DFT results

formula, space group, case, method, result
(11-20) trigonal CoAuAgSn2 surface, P3m1, thickness t = 8.7 Å, DFT-HSE06, average DOS within approximately ±0.2 eV of the Fermi level 0.300 states/eV per atom; spin polarization P close to the Fermi level 3.48 %; highest spin magnetic moment among all atomic sites 1.990 μB
(010) orthorhombic Sc6IrAg5 surface, Cmmm, thickness t = 21.4 Å, DFT-r2SCAN, average DOS within approximately ±0.2 eV of the Fermi level 0.740 states/eV per atom